Simulation summary

DFT (LDA) run on ordered Hg0.25Zn0.75S (No. 160) (remark: doubtful: it includes the strain energy of another functional's geometry) finished: formation energy = -0.69 eV per atom
DFT-HSE06 run on RbCdPBr3Cl3 (No. 1) (remark: doubtful: it includes the strain energy of another functional's geometry) finished: formation energy = -1.00 eV per atom
rev-vdW-DF2 run on CsAlSe2 (Ama2) finished: formation energy = -1.19 eV per atom
TM run on Hf2ZrN (Immm) (remark: doubtful: it includes the strain energy of another functional's geometry) finished: formation energy = -0.97 eV per atom
DFT-r2SCAN run on Ba2SrO3 (Immm) finished: formation energy = -2.86 eV per atom
r²SCAN+rVV10 run on CoBiSe (No. 31) finished: formation energy = -0.18 eV per atom
DFT-r2SCAN run on laitakarite (Bi4Se3) (No. 166) (remark: doubtful: it includes the strain energy of another functional's geometry) finished: formation energy = -0.30 eV per atom
DFT-HSE06 run on YCoNiB2 (No. 119) finished: formation energy = -0.40 eV per atom
rSCAN run on RhCu2Al (No. 216) (remark: doubtful: it includes the strain energy of another functional's geometry) finished: formation energy = -0.39 eV per atom
DFT (LDA) run on Ba3Sc2Cu2O5S2 (No. 139) finished: formation energy = -2.73 eV per atom
MS0 run on Rb2LiBi (No. 63) finished: formation energy = -0.43 eV per atom
DFT-PBEsol run on Nb2CrRu (No. 225) finished: formation energy = -0.15 eV per atom